First-principles data

Crystal, Space group, System, Theory, Remark, Result
Sc2AlLaO6, P4/mmm, -, SevenNet-0 (machine-learned potential), -, formation enthalpy -2.56 eV/atom
RhCo, P-6m2, -, PBE, -, formation enthalpy 0.04 eV/atom
MoW, Cmmm, +0.75% biaxial strain in the (010) plane, LAK, -, density of states N(E) averaged over approximately EF ± 0.2 eV 0.442 states/eV per atom; mean Fermi velocity ⟨vF⟩ 7.944 10⁵ m/s; average in-plane stress (tensile positive) 3.440 GPa
Co4GeSi3, R3, -0.75% biaxial strain in the (0001) plane, r²SCAN, -, perpendicular strain ε⊥ along the (0001) normal 0.593 %
Ti3ZrHf2H6, Pm, +2.4% uniaxial strain along [001], SevenNet-0 (machine-learned potential), -, strain energy Es 2.355 meV atom⁻¹; uniaxial normal stress (compression negative) 2.730 GPa
PdTiSi2, Pmc21, -3.6% uniaxial strain along [001], r²SCAN, -, V/N 14.5 Å³ per atom
SnTiS4, P-3m1, +0.8% biaxial strain in the (0001) plane, LDA, without LO-TO splitting, highest optical phonon frequency at Γ 371 1/cm
BiMg2Sb3O12, Cmm2, -, PBEsol, -, isotropic shear modulus μ (Hill approximation) 86.18 GPa; Young's modulus E in the Hill approximation 219.5 GPa; ν_VRH 0.274; longitudinal acoustic velocity (polycrystalline average) 6.557 km s⁻¹; transverse acoustic velocity vT in polycrystalline form 3.660 km s⁻¹
B2 PdCu, Pm-3m, -, PBE, -, mean Fermi velocity ⟨vF⟩ 3.813 10⁵ m/s; free-carrier plasma energy averaged over all directions 5.680 eV; orientationally averaged ρλ figure of merit 9.785 10⁻¹⁶ Ω m²
NbPb2YO6, Amm2, -, vdW-DF, -, hole effective mass (harmonic mean over directions) 0.725 mₑ
AlGaSb2, P3m1, -, HSE06@PBE, -, theoretical band-gap energy 0.84 eV
Au2Bi2SnSb, Pmm2, -, PBEsol, -, crystallographic density Dx 10.91 g/cm3; mean nearest-neighbor separation 2.939 angstrom; lattice parameter a 4.823 angstrom; unit-cell parameter b 4.826 angstrom; cell length c 13.77 angstrom; average distance from the Bi site to its 4 nearest neighbors 3.008 angstrom